DFT results

Cu4OS (P-43m) (+2% uniaxial strain along [111]) was studied in r2SCAN+rVV10, where its atomic volume equals 16 Å³/atom.

α-trizinc diphosphide (P42/nmc) was studied in DFT-PBEsol, where its lattice parameter a equals 7.982 Å, its cell length c equals 11.21 Å, its density ρ equals 4.798 g/cm³, its mean distance to the closest neighbouring atom equals 2.343 Å, its minimum distance from P to its nearest neighbors equals 2.317 Å and its longest center-to-vertex distance in the P coordination polyhedron equals 2.550 Å. When it is measured, a = 8.097, c = 11.45 Å (tetragonal) and the density is 4.55 g/cm³ (288 to 298 K).

Ba5V3Cr2O15 (Cm) was studied in PBE+U, where its formation energy per atom equals -2.8 eV/atom.

CsRbPtI6 (F-43m) was studied in HSE06@PBE, where its calculated minimum direct energy gap equals 1.228 eV.

Within DFT-PBE, Mn2AlP2 (Cmmm) is found to have a density of states within about 0.2 eV of the Fermi energy of 0.705 states/eV per atom and a maximum spin magnetic moment on a single atom of 2.062 μB.

SnSi2CGe2 (P3m1) (-2% biaxial strain in the (0001) plane) was studied in DFT-r2SCAN, where its atomic volume equals 19 Å³/atom.

Within PBEsol+D3(BJ), GaIn2B3Sb6 (P3m1) (remark: doubtful: it includes the strain energy of another functional's geometry) is found to have a formation energy per atom of 0.4 eV/atom.

Within DFT-PBEsol, Cs2Tl2I3Cl3 (R3m) (-1% biaxial strain in the (0001) plane) is found to have a calculated minimum direct energy gap of 0.844 eV.

VReS4 (P-6m2) ((0001) plane strained biaxially by +3%, remaining dimensions unchanged) was studied in PBE+D3(BJ), where its mean distance to the closest neighbouring atom equals 2.375 Å, its minimum distance from Re to its nearest neighbors equals 2.393 Å and its longest center-to-vertex distance in the Re coordination polyhedron equals 2.393 Å.

Within WC, MgCdZn2Si2O8 (C2) (-0.5% biaxial strain in the (010) plane) is found to have an electron band mass of 0.34 m₀.

Within PET-OMat-S (machine-learned potential), Ti2CN (R-3m) (strained +2.25% in shear between [0001] and [11-20]) is found to have an energy relative to the unstrained structure of 2.831 meV/atom and a shearing stress of 4.088 GPa.

aluminum orthotantalate (AlTaO4) (C2/m) (ε_biax = -1.5% in the (001) plane) was studied in DFT-PBE, where its directionally averaged hole effective mass (harmonic mean) equals 2.610 m₀, its energy relative to the unstrained structure equals 6.975 meV/atom and its mean in-plane stress σ∥ (positive = tensile) equals -5.970 GPa.